DFT results

Q: What does rev-vdW-DF2 give for CO adsorbed on Co(0001)?
A: The d(C_ads–Co_surf), shortest is 1.97 Å and the C–O bond length in the adsorbate is 1.19 Å.